formula, system, method, remark, result
3-layer stack of WSi2N4 in AbBcBbA CaAbAaC AbBcBbA stacking, "atomic planes listed from the bottom, A/B/C for anions and a/b/c for cations", HSE06 on r2SCAN+rVV10 geometries, not checked against measurements, calculated band gap 2.6 eV
polar orthorhombic (Pca21) ZrO2 with La on 6.25% of the cation sites and compensating vacancies on 1.56% of the O sites, "(001) film at -2% biaxial strain, one quasi-random Zr30La2O63 cell", LDA, not checked against measurements, calculated band gap (counting any defect levels) 3.4 eV
tetragonal P42/nmc Hf0.5Zr0.5O2 with Ca substituting 3.12% of the cation sites and charge-compensating vacancies on 1.56% of the O sites, "in-plane cell vectors of the polar phase's (001) plane scaled by -3% biaxial strain, own orientation of lowest energy, one special quasi-random Zr16Hf15CaO63 cell", HSE06 on r2SCAN+rVV10 geometries, not checked against measurements, calculated band gap (counting any defect levels) 5.5 eV
"polar orthorhombic (Pca21) Hf0.5Zr0.5O2 with Gd on 6.25% of the cation sites, Ge on 3.12% of the cation sites and compensating vacancies on 1.56% of the O sites", "stress-free, one quasi-random Zr15Hf14Gd2GeO63 cell, lowest unconstrained path found for polarization reversal in 32 formula units", HSE06 on r2SCAN+rVV10 geometries, 4f levels left out, calculated band gap (at the transition state) 5.2 eV
wurtzite AlN containing 33.3 at.% indium relative to total cations, "(0001) layer biaxially strained by +3%, one Al32In16N48 quasirandom cell, no configurational averaging", r²SCAN, the same calculation in HSE06 missed its lab check, calculated band gap (counting any defect levels) 2.2 eV
polar orthorhombic (Pca21) Hf0.5Zr0.5O2 with Gd on 6.25% of the cation sites and compensating vacancies on 1.56% of the O sites, "(001) film, -2% biaxial strain, Hf15Zr15Gd2O63 SQS cell, homogeneous polarization switching via Pbcm with O crossing the cation planes", HSE06 on r2SCAN+rVV10 geometries, 4f levels left out, calculated band gap (at the transition state) 4.8 eV
wurtzite AlN containing 16.7 at.% lutetium relative to total cations, "(0001) layer biaxially strained by -3%, one Al40Lu8N48 quasirandom cell, no configurational averaging", PBEsol, the same calculation in HSE06 missed its lab check, calculated band gap (counting any defect levels) 3.6 eV
rock salt Al0.67Sc0.33N with Ti on 2.08% of the cation sites and C on 2.08% of the anion sites, "stress-free, one quasi-random Al31Sc16TiCN47 cell", LDA, the same calculation in HSE06 missed its lab check, calculated band gap (counting any defect levels) 0.8 eV
"antipolar orthorhombic (Pbca) HfO2 with Zr on 25% of the cation sites, with the dopants filling adjacent cation planes in turn, normal to the polar phase's a axis", "Hf24Zr8O64 supercell, zero stress", HSE06 on r2SCAN+rVV10 geometries, -, calculated band gap (counting any defect levels) 5.8 eV
"O-deficient, Mg-doped monoclinic ZrO2 (P21/c), 6.25% of cation sites holding Mg and 3.12% of O sites empty for charge neutrality", "in-plane cell vectors of the polar phase's (001) plane scaled by 0% biaxial strain, own orientation of lowest energy, one special quasi-random Zr30Mg2O62 cell", HSE06 on r2SCAN+rVV10 geometries, not checked against measurements, calculated band gap (counting any defect levels) 5.2 eV
a bilayer of H-WSTe (S-W-Te from the bottom) on MoSe2 in AbA CbC stacking, "sites lettered from the bottom, anions in capitals, strained to a common lattice", HSE06 on r2SCAN+rVV10 geometries, not checked against measurements, calculated band gap 1.2 eV
tetragonal P42/nmc HfO2 with Be substituting 3.12% of the cation sites and charge-compensating vacancies on 1.56% of the O sites, "cell and ions relaxed to zero stress, single Hf31BeO63 SQS cell", PBEsol, "not checked against measurements; the tetragonal cell is distorted, and is tetragonal only on average", calculated band gap (counting any defect levels) 4.4 eV
"ZnO (wurtzite), Li content 8.33% and Ga content 8.33% of cation sites", "cell and ions relaxed to zero stress, single Zn40Li4Ga4O48 SQS cell", HSE06 on r2SCAN+rVV10 geometries, this method missed its lab check, calculated band gap (counting any defect levels) 2.4 eV
polar orthorhombic (Pca21) ZrO2 with Bi on 18.8% of the cation sites and compensating vacancies on 4.69% of the O sites, "cell and ions relaxed to zero stress, single Zr26Bi6O61 SQS cell", HSE06, not checked against measurements; a more distorted form of the stress-free polar phase is lower, calculated band gap (counting any defect levels) 3.7 eV
single CuInP2S6-type layer of CuInP2S6, "relaxed from a polar start, dipole pointing up", PBEsol with spin-orbit coupling, not checked against measurements; another form is lower than the polar one, calculated band gap 1.7 eV
wurtzite-type ZnO, "film orientation (0001), biaxial strain ε = +2%", LDA, the same calculation in HSE06 missed its lab check, calculated band gap 0.8 eV